DFT results

Ba2Zn2SiSn (P-6m2), (11-20) surface, 4.5 Å film by DFT (LDA) -> IP 2.66 eV
2H-molybdenum diselenide, Rh at the Mo position (Rh_{Mo}), 1/8 substitution by DFT-r2SCAN -> net magnetic moment of the simulation cell (spin only) 3 μB, largest local magnetic moment (spin contribution) 0.839 μB
RbGaSbH (P3m1), (11-20) slab, 4.4 Å thick layer by DFT (LDA) -> theoretical band-gap energy 1.30 eV
Zr4V8W4C7N (Fmm2) by r²SCAN+SOC (remark: doubtful: it includes the strain energy of another functional's geometry) -> formation energy per atom -0.44 eV atom⁻¹
Nb4O5 (P42/nmc), W at the Nb position (W_{Nb}), 1/16 substitution by TM -> electronic DOS in a window of about ±0.4 eV centered on the Fermi energy 0.283 states/eV per atom
SnGa2O4 (Ama2), N at the O position (N_{O}) (site 1 of 3), 1/24 substitution by DFT-PBEsol -> substitution energy E_sub 4.16 eV
potassium hexafluoroiridate(IV) (P-3m1), neutral F interstitial (F_{i}), 27-atom simulation cell by r²SCAN0 (remark: doubtful) -> theoretical largest energy gap near the Fermi level 3.434 eV
Cd3HgZn2S6 (P3m1), Ga at the Cd position (Ga_{Cd}) (site 1 of 3), 1/12 substitution by DFT-HSE06 -> theoretical largest energy gap near the Fermi level 1.390 eV, theoretical HOMO-LUMO gap 0.000 eV
Ca2MgO3 (Immm) by DFT-r2SCAN -> mean atomic volume 12.3 A^3/atom
Fe2Pd5 (P-1), Al at the Fe position (Al_{Fe}), 1/8 substitution by DFT-PBEsol -> electronic DOS in a window of about ±0.4 eV centered on the Fermi energy 0.807 states/eV per atom, spin polarization P close to the Fermi level -53.22 %, net magnetic moment of the simulation cell (spin only) 27.48 μB, largest local magnetic moment (spin contribution) 3.196 μB
LaPt4Ga6 (P-6m2), Pd at the Pt position (Pd_{Pt}) (8-fold site), 1/12 substitution by DFT-HSE06 -> substitution energy E_sub 0.35 eV
LaNi2Ga, (10-10) thin film, film thickness ~11 Å, plane indexed on the ordered lattice, Y replacing the outermost La atoms by DFT-PBEsol -> electron work function 3.82 eV
MnIr2Ni6 (P-1), (100) slab, 8.6 Å thick layer by DFT-HSE06 (remark: not the ground state) -> electron work function 4.59 eV
TaRuCu2 (I4/mmm), (100) slab, 9.1 Å thick layer by DFT (LDA) -> electron work function 4.81 eV
SrMg2Pt (Cmcm) by DFT-HSE06 (remark: doubtful: it includes the strain energy of another functional's geometry) -> formation energy per atom -0.65 eV atom⁻¹
MgZnSiGeP4 (I-4) by DFT-PBEsol -> mean atomic volume 20.3 A^3/atom
La2AsSe (I41/amd), (001) slab, 9.1 Å thick layer by DFT-PBEsol -> electronic DOS in a window of about ±0.2 eV centered on the Fermi energy 0.426 states/eV per atom
Zr3CoGe2 (Pnma), (001) slab, 15.6 Å thick layer by HSE12 (remark: doubtful: it includes the strain energy of another functional's geometry) -> surface energy γ 1.94 J/m²
chalcopyrite copper gallium diselenide, As at the Ga position (As_{Ga}), 1/8 substitution by DFT-r2SCAN -> length of lattice vector a 5.632 angstrom, c lattice constant 11.17 angstrom, average of the 4 shortest interatomic distances from the doping site 2.604 angstrom, relative change in volume per atom 1.524 %
Fe3Pt5 (P2/m), Al substituting for Pt (site 4 of 4), 1 in 20 by DFT-PBEsol -> length of lattice vector a 5.400 angstrom, lattice parameter b 3.782 angstrom, c lattice constant 5.414 angstrom, average of the 12 shortest interatomic distances from the doping site 2.680 angstrom, relative change in volume per atom -0.410 %
BaCu2O2 (I41/amd), H at the O position (H_{O}), 1/12 substitution by DFT-HSE06 -> theoretical largest energy gap near the Fermi level 2.461 eV, theoretical HOMO-LUMO gap 0.000 eV
platinum dibismuthide (Pnnm), (010) slab, 10.2 Å thick layer by DFT-r2SCAN -> surface energy γ 0.68 J/m²
Ca2AgGa3Al4 (P-4m2), neutral Ag-on-Ca antisite, 30-atom cell by DFT (LDA) -> electronic DOS in a window of about ±0.4 eV centered on the Fermi energy 0.289 states/eV per atom
Os2B3 (P63/mmc), (10-10) slab, 5.1 Å thick layer by DFT-r2SCAN -> surface energy γ 2.77 J/m²